First-principles data

TiSi(210) slab with one Ni atom substituted at the Ti site 0.8 Å below its Si/Ti-terminated surface, axis convention b < c < a / RPBE on rescaled rev-vdW-DF2 geometries (remark: the same calculation in rev-vdW-DF2 missed its lab check on pure metals) / substitution energy (Ni taken from ferromagnetic solid Ni, Ti returned to solid Ti): 1.39 eV / segregation energy (from the like site 5.1 Å deep, negative if this site is favored): -0.66 eV
single iridium solute atom on a substitutional site 3.1 Å below the (100) surface of tungsten / RPBE on rescaled rev-vdW-DF2 geometries (remark: the same calculation in rev-vdW-DF2 missed its lab check on pure metals) / substitution energy (Ir taken from solid Ir, W returned to solid W): 0.91 eV / segregation energy (from the like site 4.6 Å deep, negative if this site is favored): 0.41 eV
single niobium solute atom on a substitutional site 4.1 Å below the (111) surface of copper / BEEF-vdW on rescaled rev-vdW-DF2 geometries (remark: the same calculation in rev-vdW-DF2 missed its lab check on pure metals) / substitution energy (Nb taken from solid Nb, Cu returned to solid Cu): 1.24 eV
Nb substituting for one Ni atom in the outermost layer of the ferromagnetic Ni(100) surface / r²SCAN+rVV10 on rescaled rev-vdW-DF2 geometries (remark: the same calculation in rev-vdW-DF2 missed its lab check on pure metals) / substitution energy (Nb taken from solid Nb, Ni returned to ferromagnetic solid Ni): -0.45 eV / segregation energy (from the like site 5.2 Å deep, negative if this site is favored): -0.08 eV
Zn on Zr's site in amorphous ZrB2, mean over sites / r2SCAN (remark: not checked against measurements; a learned potential made the glass) / substitution energy (against bulk Zn and bulk Zr): 2.64 eV
Rh in place of one Ir atom 0.3 Å below the Al/Ir-terminated IrAl(110) surface / r²SCAN+rVV10 on rescaled rev-vdW-DF2 geometries (remark: the same calculation in rev-vdW-DF2 missed its lab check on pure metals) / substitution energy (Rh taken from solid Rh, Ir returned to solid Ir): -0.23 eV / segregation energy (from the like site 4.4 Å deep, negative if this site is favored): -0.04 eV
Ga in place of one N atom 0.8 Å below the N-terminated ε-TaN(10-11) surface, Ga relaxes off the site / r²SCAN+rVV10 on rescaled rev-vdW-DF2 geometries (remark: the same calculation in rev-vdW-DF2 missed its lab check on pure metals) / substitution energy (Ga taken from gaseous GaH3 minus 3/2 H2, N returned to gaseous NH3 minus 3/2 H2): -0.18 eV / segregation energy (from the like site 4.8 Å deep, negative if this site is favored): -6.00 eV
single silver solute atom on a substitutional site 5.2 Å below the (111) surface of molybdenum / RPBE on rescaled rev-vdW-DF2 geometries (remark: the same calculation in rev-vdW-DF2 missed its lab check on pure metals) / substitution energy (Ag taken from solid Ag, Mo returned to solid Mo): 2.27 eV